DFT results

Q: What does r²SCAN give for InGaMgO4 (space group R3m)?
A: The ΔH_f is -2.29 eV per atom.